We ran DFT-r2SCAN on rhombohedral BaRh2Zn (R-3m) and found that its theoretical band-gap energy is 0.00 eV.